- GeTeO₅ [No. 14]: r2SCAN+rVV10 m*_DOS,e 0.28 m₀, hole DOS mass 9.03 m₀, smallest vertical gap to the next band up among states near the conduction band edge 1.49 eV, electron effective mass in the lightest direction 0.27 m₀, electron effective mass in the heaviest direction 0.32 m₀, absolute CBM offset between spin channels 0.00 eV
- rock-salt CaO: evGW0 calculated energy gap 6.8 eV [expt.: band gap = 7.0 eV (NaCl type, approximate value)]
- MgCo₂O₄ [No. 91]: r2SCAN+U shear modulus 78 GPa, Young modulus 207 GPa
- Y₂Bi₄O₈Te [No. 123]: r2SCAN+rVV10 shear modulus 32 GPa, Young modulus 83 GPa
- ZrMnSi [P4/nmm]: DFT (r2SCAN) ρ_calc 5.94 g cm⁻³, energy above the lowest-energy combination of other phases 45 meV atom⁻¹, atomization energy per atom 5.25 eV per atom, D(EF) 0.50 per eV per atom
- K₇AsS₂ [No. 63], (131) surface plane, against: water: r2SCAN+rVV10 semi-local DFT ionization potential (IP) 1.88 eV, semilocal electron affinity χ = E_vac − EC 0.75 eV
- Ba₅SrMg₂Si₄O₁₆ [No. 5]: DFT (r2SCAN) net spin moment 0.0 μ_B/atom
- SrTa₂O₆ [No. 41]: hybrid DFT (HSE06) static dielectric constant κ 14 [expt.: SrTa2O6 (phase not stated): static permittivity = 110]
- ordered Ga₀.₅Al₀.₅Sb [No. 160]: HSE06+D3 calculated minimum direct band gap 1.21 eV, bandgap calculated with spin–orbit coupling (SOC) 0.98 eV, ρ_calc 5.07 g cm⁻³, energy above the lowest-energy combination of other phases 4 meV atom⁻¹
- W₈C₇ [No. 187]: DFT (r2SCAN) mean atomic volume 11 Å3/atom
- PbNd3Sb4Se4S8 [P1]: r2SCAN+rVV10 (remark: 4f moments left out) net spin moment 0.0 μ_B/atom
- Au₁₇InAl₁₈S₃₆ [No. 38]: B3LYP bandgap calculated with spin–orbit coupling (SOC) 1.51 eV, ρ_calc 5.73 g cm⁻³, energy above the lowest-energy combination of other phases 74 meV atom⁻¹
- Cs2TeO4 [Pnma]: hybrid DFT (HSE06) calculated minimum direct band gap 4.98 eV
- CoNi3N [Pm-3m]: DFT (r2SCAN) ΔHf 0.1 eV per atom
- RbNb4O10 [C2/m]: DFT (r2SCAN) K0 31 GPa
- Ta₃WNi₂N [No. 227], (211) surface plane, no spin: DFT (PBEsol) E_surf 3.2 J/m^2
- CuV2O6 [Pbam], (110) surface: r2SCAN+U+rVV10 E_surf 0.2 J/m^2
- Cu5O5N [P-1]: r2SCAN+U+rVV10 shear modulus 21 GPa, Young modulus 58 GPa
- HfAu [No. 129]: DFT (PBEsol) net spin moment 0.0 μ_B/atom
- AlVO₃ [No. 148], ion: Cu, by: interstitial, directions: 1: r2SCAN+U (on a learned potential's structures, which DFT didn't relax again where its forces were small, with any size correction from that potential's own relaxations) (remark: here with no correction for the supercell's size) copper interstitial migration energy along the most favorable pathway 1.66 eV
- PtTi5O12 [Pnc2]: r2SCAN+U K0 234 GPa
- RbSrLa(PO₄)₂ [No. 172]: DFT (PBEsol) K0 85 GPa
- τ-Ni₂₃B₆: DFT (r2SCAN) highest magnetic moment on any atom 1.03 μ_B, μ_0M_s 0.00 T, absolute value of the spin polarization at EF 0.00 %, FM stabilisation energy against the most favourable competing order -18 meV per magnetic atom
- Sr₄Al₆O₁₃ [No. 217]: an estimate of Ce³⁺'s light (r2SCAN+U ΔSCF and a learned potential's force constants) estimated ΔE_Stokes(Ce³⁺) 0.72 eV, est. emission FWHM per band (Ce³⁺ doublet, 300 K) 332 meV
- TiO(NO₃)₂ [No. 15]: r2SCAN+U+rVV10 shear modulus 6 GPa, Young modulus 15 GPa
- Lu₃Cu₃Sb₄ [No. 220]: DFT (r2SCAN) r2SCAN-calculated ε_inf 23.34
- RhPSe [P213], interstitial H: r2SCAN+rVV10, against HSE06's band edges EC − ED 0.57 eV, acceptor transition level relative to the valence band maximum 1.29 eV, distance of the deepest charge transition level from the closer band edge 0.57 eV, defect formation energy of interstitial hydrogen in the +1 charge state for EF at the top of the valence band 0.81 eV
- Ba2NdFeO6 [Fm-3m]: r2SCAN+U ρ_calc 6.51 g cm⁻³, energy above the lowest-energy combination of other phases 32 meV atom⁻¹
- LaNiGe₂ [No. 63]: DFT (r2SCAN) ΔHf -0.8 eV per atom
- MgNiIr₅CdB₂ [No. 65]: DFT (r2SCAN) FM stabilisation energy against the most favourable competing order -8 meV per magnetic atom
- CdZn₁₉Sn₂₀N₄₀ [No. 81]: hybrid DFT (HSE06) mean atomic volume 14 Å3/atom
- KNa₂BiO₄ [No. 13]: r2SCAN+rVV10 ΔHf -1.6 eV per atom